Computed values

A neutral Li vacancy in Li2Mg4PtNi in R-3m (32-atom cell, from the pure elements) was studied in MACE-MPA-0 (machine-learned potential), where its E_f equals 0.50 eV.
A neutral gallium antisite on the indium site in KIn₂Ga₂ in I4/mmm, No. 139 (25-atom supercell, elemental reference states) was studied in DFT (PBEsol), where its E_f equals 0.06 eV.
Within PBE+D3(BJ), a neutral selenium antisite on the iodine site in SbSeI in Pnma, No. 62 (24-atom supercell, elemental reference states) is found to have an E_f of 1.67 eV.
A neutral O vacancy (6-fold site) in Sr2GaTaO6 in I4/m (30-atom cell, from the pure elements) was studied in MACE-MPA-0 (machine-learned potential), where its E_f equals 6.04 eV.
A neutral oxygen vacancy defect (2-fold site) in BaPbSn₂O₆ in Amm2, No. 38 (30-atom supercell, elemental reference states) was studied in revPBE+D3(BJ) (remark: doubtful: it includes the strain energy of another functional's geometry), where its E_f equals 3.21 eV.
Within DFT (PBEsol), a neutral copper vacancy defect in Cu₃TeS₃Cl in R3m, No. 160 (32-atom supercell, elemental reference states) is found to have an E_f of 0.61 eV.
Within DFT (PBE), a neutral tantalum antisite on the niobium site in K₂TaNbO₆ in Fm3̄m, No. 225 (40-atom supercell, elemental reference states) (remark: doubtful: it includes the strain energy of another functional's geometry) is found to have an E_f of -0.77 eV.
A neutral silver antisite on the tin site in ε-Ag₃Sn (Ag-rich limit, 32-atom supercell) was studied in DFT (PBEsol) (remark: doubtful: it includes the strain energy of another functional's geometry), where its E_f equals 0.40 eV.